Computed values

We ran r2SCAN+rVV10 on monoclinic C10H11Cl2NO2 [Pc, #7] and found that its mean atoms-in-molecules (AIM) basin volume for C is 9.2 Å3, its mean atoms-in-molecules (AIM) basin volume for H is 5.9 Å3, its mean atoms-in-molecules (AIM) basin volume for O is 16.2 Å3, its mean atoms-in-molecules (AIM) basin volume for N is 6.6 Å3 and its mean atoms-in-molecules (AIM) basin volume for Cl is 30.5 Å3. We ran r2SCAN on Ni5P4 [P63mc] and found that its mean atoms-in-molecules (AIM) basin volume for Ni is 10.2 Å3 and its mean atoms-in-molecules (AIM) basin volume for P is 14.1 Å3. When hexagonal Ca1 In1 Rh1 [P-62m, #189] is calculated with r2SCAN, the free-carrier plasma energy without interband screening is 4.04 eV, the minimum unscreened plasma energy over polarizations is 3.52 eV, the lowest plasmon excitation energy is 9.96 eV, the quasi-static Q_LSPR (−ε1/ε2) at 633 nm is 0.34, the opaque-surface solar absorptance α_sol is 36 % and the daylight transmittance of a 10 nm film is 25 %. We ran r2SCAN on AgAu6Sb [Fmmm] and found that its mean imaginary dielectric constant ε₂ due to interband transitions at wavelengths of 800 to 2500 nm is 51. When Nb2VAuN [P4/mmm] is calculated with r2SCAN, the wavelength of the reflectance dip is 700 nm and the reflectivity at the bottom of the spectral dip is 52 %. We ran r2SCAN on KTl3Cr2O8 [P-3m1] and found that its average Bader charge of K is 0.87 e, its average Bader charge of Tl is 0.85 e, its average Bader charge of Cr is 2.17 e and its average Bader charge of O is -0.97 e. When VWPt2 [Cmmm] is calculated with r2SCAN, the magnitude of the V spin magnetic moment with spin-orbit coupling is 1.26 μB and the magnitude of the W spin magnetic moment with spin-orbit coupling is 0.16 μB. When orthorhombic Ge4 La3 Pt2 Zn2 [Immm, #71] is calculated with r2SCAN, the mean atomic volume is 21.4 Å³ per atom. We ran r2SCAN on rhombohedral S3 Se3 Si1 Y8 [R-3m, #166] and found that its Re εr at 633 nm wavelength is -1.7 and its imaginary part of the dielectric function at 633 nm is 6.3. We ran r2SCAN on ScRhP [Pnma] and found that its Re εr at 633 nm wavelength is 6.3 and its imaginary part of the dielectric function at 633 nm is 18. When trigonal Br2 F1 N3 Sr6 [P-3m1, #164] is calculated with r2SCAN, the electron DOS effective mass is 0.42 mₑ, the conduction-band effective DOS at room temperature is 6.9e+18 cm⁻³, the splitting between the lowest and second-lowest conduction bands is 0.58 eV, the hole effective mass mh* is 15 mₑ, the mdh* is 23 mₑ and the effective density of states in the valence band at room temperature is 2.8e+21 cm⁻³. When monoclinic C3H12Ga2N2Se7 [P2_1, #4] is calculated with r2SCAN+rVV10, the C11 is 24.2 GPa, the C12 is 11.6 GPa, the C13 is 13.9 GPa, the C22 is 33.5 GPa, the C23 is 11.3 GPa and the C33 is 29.4 GPa. We ran r2SCAN on orthorhombic Ba2 Ga1 In1 [Amm2, #38] and found that its bare plasma frequency ωpl is 1.63 eV, its Fermi-surface rms average of vF is 2.17 ×10⁵ m/s, its product of electrical resistivity ρ and carrier mean free path λ is 43.2 ×10⁻¹⁶ Ω m², its minimum plasma frequency is 1.27 eV, its largest principal value of ωp is 1.98 eV and its best-axis ρλ is 30.7 ×10⁻¹⁶ Ω m². When orthorhombic Cu2GeTe3 (copper germanium telluride) [Fdd2, #43] is calculated with r2SCAN+rVV10, the Te 5s-band center vs. EF (occupied states) is -12.07 eV, the Te 5p electron count per atom (filled states) is 4.4 and the Te 5p-band center vs. EF (occupied states) is -3.69 eV. When monoclinic Br6 Cd1 K2 Tl1 [P2_1/c, #14] is calculated with r2SCAN+rVV10, the maximum ρλ over the transport axes is 95.3 ×10⁻¹⁶ Ω m². When triclinic C16H11BrO2 [P-1, #2] is calculated with r2SCAN+rVV10, the C44 is 6.3 GPa, the C55 is 2.3 GPa, the C66 is 4.7 GPa, the C14 is 0.4 GPa, the C15 is -0.7 GPa and the C16 is 2.1 GPa. When tetragonal Au1 Ba4 Pt1 [P4/mmm, #123] is calculated with r2SCAN, the heat of formation is -0.61 eV per atom. When Cu3Co3Se8 [R-3m] is calculated with r2SCAN, the net magnetization is 0.00 Bohr magnetons per atom. When orthorhombic Br7 K2 Rb1 Sn2 [Imm2, #44] is calculated with r2SCAN+rVV10, the magnitude of e²qQ/h at the K site is 2.47 MHz, the max. NQR freq. (K) is 1.41 MHz, the EFG tensor eigenvalue Vzz for Sn is -10.2 ×10²¹ V/m² and the electric field gradient asymmetry η at the tin nucleus is 0.59. We ran r2SCAN on orthorhombic As4 Pt4 Sr3 [Pmmm, #47] and found that its color coordinate L* is 69, its a* (CIELAB colour) is 2, its CIELAB b* is 4 and its C*ab is 4. When monoclinic Cs1 Ge1 Rb1 S2 Se1 [C2/m, #12] is calculated with r2SCAN+rVV10, the mean atomic volume is 33.1 Å³ per atom. We ran r2SCAN on cubic Li1 Ru1 Si1 V1 [F-43m, #216] and found that its dNN(Li–Si) is 2.52 Å, its dNN(Li–V) is 2.52 Å and its dNN(V–Ru) is 2.52 Å. We ran r2SCAN on tetragonal Mg1 Pd9 Y2 [P4/mmm, #123] and found that its EFG tensor eigenvalue Vzz for Mg is -0.08 ×10²¹ V/m², its electric field gradient asymmetry η at the magnesium nucleus is 0.00, its magnitude of e²qQ/h at the Mg site is 0.382 MHz and its max. NQR freq. (Mg) is 0.115 MHz. When monoclinic Bi1 Ca1 Na1 O3 [C2/c, #15] is calculated with HSE06, the calculated direct gap Eg^dir is 3.08 eV, the calculated band gap with SOC is 2.33 eV and the calculated minimum direct band gap with spin-orbit coupling is 2.33 eV. We ran r2SCAN on cubic Au1 Sn1 [Fm-3m, #225] and found that its mean atoms-in-molecules (AIM) basin volume for Au is 25.6 Å3 and its mean atoms-in-molecules (AIM) basin volume for Sn is 20.5 Å3. When orthorhombic Cl1 O8 Si2 Sm3 [Pnma, #62] is calculated with r2SCAN (remark: 4f levels left out), the ΔE_hull is 0.0 meV/atom and the calculated density is 5.62 g/cm³. When tetragonal Cd1 Se4 Sn1 Tl2 [I-42m, #121] is calculated with r2SCAN+rVV10, the average Bader charge of Tl is 0.57 e, the average Bader charge of Cd is 0.80 e, the average Bader charge of Sn is 1.26 e and the average Bader charge of Se is -0.80 e. When tetragonal Mo3 W2 [I4/mmm, #139] is calculated with r2SCAN, the mean atoms-in-molecules (AIM) basin volume for W is 16.6 Å3 and the mean atoms-in-molecules (AIM) basin volume for Mo is 15.2 Å3. When SrPt2GaSi [P4/nmm] is calculated with r2SCAN, the maximum ρλ over the transport axes is 24.7 ×10⁻¹⁶ Ω m². When orthorhombic Cu1 Gd1 S1 Sr1 Te2 [Cmcm, #63] is calculated with HSE06, the calculated bandgap is 1.14 eV. We ran r2SCAN+U on rhombohedral Fe1 In2 O6 Pb1 [R3, #146] and found that its PDOS(EF) of lead 6s orbitals per eV per atom of Pb is 0.38, its PDOS(EF) of lead 6p orbitals per eV per atom of Pb is 0.003, its PDOS(EF) of iron 3d orbitals per eV per atom of Fe is 0.16, its PDOS(EF) of indium 5s orbitals per eV per atom of In is 0.004, its PDOS(EF) of indium 5p orbitals per eV per atom of In is 0.013 and its PDOS(EF) of oxygen 2p orbitals per eV per atom of O is 0.13. We ran r2SCAN on orthorhombic Al3 Ga3 Sc2 [Pmmm, #47] and found that its EFG tensor eigenvalue Vzz for Sc is 0.06 ×10²¹ V/m², its electric field gradient asymmetry η at the scandium nucleus is 0.44, its magnitude of e²qQ/h at the Sc site is 0.299 MHz and its max. NQR freq. (Sc) is 0.063 MHz.